First-principles data

r2SCAN+rVV10 predicts that W₂MoReSe₈ (P3m1) has a density of states within about 0.4 eV of the Fermi energy of 0.186 states/eV per atom, a near-EF spin polarization of 53.40 % and a largest single-site spin moment (m_max) of 0.851 Bohr magnetons.